DFT results

| compound | symmetry | system | functional | result |
|---|---|---|---|---|
| orthorhombic AuF | #62 | at 300 K | r2SCAN+rVV10 | median speed of the phonons responsible for heat conduction along the easiest heat-flow direction 1.8 km s⁻¹; median lifetime of heat-carrying phonons along the direction of highest thermal conductivity 12 ps |
| monoclinic CaW₂O₆ | #12 | at 300 K | r2SCAN+U | median speed of the phonons responsible for heat conduction along the easiest heat-flow direction 2.1 km s⁻¹; median lifetime of heat-carrying phonons along the direction of highest thermal conductivity 9.6 ps |
| orthorhombic ordered ZrSe₁.₅S₀.₅ | #31 | at 300 K | r2SCAN+rVV10 | median vg (heat carriers, lowest-κ direction) 1.4 km s⁻¹; median lifetime of heat-carrying phonons along the direction of lowest thermal conductivity 53 ps |
| tetragonal CaGaAlSe₄ | #125 | at 600 K | r2SCAN+rVV10 | median speed of the phonons responsible for heat conduction along the easiest heat-flow direction 1.8 km s⁻¹; median lifetime of heat-carrying phonons along the direction of highest thermal conductivity 4.2 ps |